First-principles data

| compound | case | theory | remark | transition-state energy relative to the gas-phase reactant [eV] |
|---|---|---|---|---|
| Ru(acac)3* -> Ru(CH$_3$C(O)CHC(CH$_2$)O)(acac)2* + H* on Ru(0001), CH$_3$ precoverage 5.0 per nm² | 1.59 nm² cell, acac: acetylacetonate | RPBE//rev-vdW-DF2 | any barrier to entering the layer is left out | 3.48 |